Calculated properties

Q: What does rev-vdW-DF2 give for Ge$_8$S$_2$Se$_5$Te (Pm) (under uniaxial strain of +1% in the [100] direction)?
A: The hole effective mass (harmonic mean over directions) is 0.420 m0, the strain-induced change in total energy is 0.070 meV atom⁻¹ and the axial stress under uniaxial loading (tensile positive) is 0.186 GPa.